{"formula": "orthorhombic CaZn3Al2", "sg": "Cmcm", "xc": "r2SCAN", "ε_1 at 633 nm": -6.6, "absorptive part ε_2 of the complex permittivity for 633 nm light": 43}
{"formula": "triclinic C16H20Mo6N6O22Zn", "sg": "P-1", "xc": "r2SCAN+rVV10", "in-plane electron effective mass [m_e]": 1.8, "n-type DOS effective mass [m_e]": 5.8, "N_c at 300 K [per cm³]": 3.5e+20, "gap to the next-higher conduction band [eV]": 0.00, "hole effective mass m_p* [m_e]": 25, "in-plane effective mass of holes [m_e]": 19}
{"formula": "RaYb2F8", "sg": "C2/m", "xc": "r2SCAN shifted to the HSE06 gap", "RI at 589 nm (40° from the c axis)": 1.50, "index of refraction at 589 nm along a principal axis tilted 31° from a": 1.51, "real part of the refractive index for E ∥ b at 589 nm": 1.51}
{"formula": "monoclinic Cs2CeAcSe4", "sg": "P2/m", "xc": "r2SCAN+rVV10", "energy above the convex hull [meV/atom]": 6, "cohesive energy of the solid [eV/atom]": 4.63, "calculated density [g/cm^3]": 5.38, "formation energy with SOC [eV/atom]": -2.056}
{"formula": "orthorhombic ZnV2O(PO4)2", "sg": "Pnma", "xc": "r2SCAN+U", "ΔE_f [eV/atom]": -2.41}
{"formula": "rhombohedral TlAg2ScF6", "sg": "R-3", "xc": "r2SCAN + SOC", "hole-band spin splitting [meV]": 0.00, "linear-in-k valence-band spin-splitting parameter [eV Å]": 0.00, "conduction-band spin splitting [meV]": 0.00, "spin-splitting coefficient α_CB [eV Å]": 0.00}
{"formula": "hexagonal Sr2LaSi6", "sg": "P6/mmm", "xc": "r2SCAN", "maximum ρλ over the transport axes [×10⁻¹⁶ Ω m²]": 31.2}
{"formula": "orthorhombic HfPtSi2", "sg": "Cmcm", "xc": "r2SCAN", "interband part of Im ε(ω) at a photon energy of 3 eV": 14, "interband part of Im ε(ω) at a photon energy of 5 eV": 9.5}
{"formula": "monoclinic KCeAgTe3", "sg": "P21/m", "xc": "r2SCAN+rVV10", "hole effective mass along the b axis [m_e]": 0.36, "valence-band hole effective mass at an angle of 4° to a [m_e]": 5.7, "hole effective mass at 4° from the normal to the ab plane [m_e]": 46}
{"formula": "rhombohedral Ca4Ga3", "sg": "R-3m", "xc": "r2SCAN", "unscreened Drude plasma energy [eV]": 2.81, "minimum unscreened plasma energy over polarizations [eV]": 2.51, "energy of the lowest-lying plasmon [eV]": 10.94, "plasmonic quality factor −ε_1/ε_2 at 633 nm": 0.52, "percentage of solar radiation absorbed by an opaque slab [%]": 38, "VLT (10 nm film) [%]": 33}
{"formula": "tetragonal Sr2Ag4InGe3", "sg": "P-4m2", "xc": "r2SCAN", "unscreened Drude plasma energy [eV]": 4.90, "minimum unscreened plasma energy over polarizations [eV]": 4.19, "energy of the lowest-lying plasmon [eV]": 12.23, "plasmonic quality factor −ε_1/ε_2 at 633 nm": 1.1, "percentage of solar radiation absorbed by an opaque slab [%]": 36, "VLT (10 nm film) [%]": 51}
{"formula": "Cs2AgHgF6", "sg": "I4/mmm", "xc": "r2SCAN", "average spin moment m_s per Ag site including the moments it induces [μ_B]": 1}